DFT results

* ordered In0.5Ga0.5P0.5As0.5(010) surface [#8], 10.3 Å slab: HSE06@PBE ionization energy 5.48 eV
* SnPt3S8 [P-3m1], sheet, 1 layer: PBE+D3(BJ) ionization energy 6.14 eV
* Ge2PBr [#31], freestanding sheet, 2 monolayers: LDA ionization energy 5.70 eV
* LaY2LuO6(11-20) surface [#156], 7.4 Å slab: HSE06@PBE ionization energy 5.52 eV
* BN [P-6m2], sheet, 2 layers: PBE0 (remark: doubtful) ionization energy 7.03 eV
* wurtzite aluminum nitride(10-10) surface, 8.1 Å slab: rVV10 ionization energy 5.81 eV; vs experimental value: AlN (P63mc): ionisation energy = 9.5 eV (air-exposed epitaxial film, unchanged after sputter and anneal, synchrotron ARUPS)
* antifluorite lithium telluride(110) surface, 11.5 Å slab: PBE ionization energy 5.10 eV
* Janus SnSSe [P3m1], sheet, 3 layers: rev-vdW-DF2 (remark: doubtful) ionization energy 6.55 eV
* WS2 (tungsten disulfide), freestanding sheet: WC ionization energy 5.72 eV
* LiGe2N3(110) surface [#36], 14.3 Å slab: LDA ionization energy 5.88 eV
* ordered ZrSe1.5S0.5 [#8], freestanding sheet, 2 monolayers: LDA ionization energy 5.74 eV
* alpha′-gallium(III) sulfide(010) surface [#9], 6.4 Å slab: PBEsol ionization energy 6.08 eV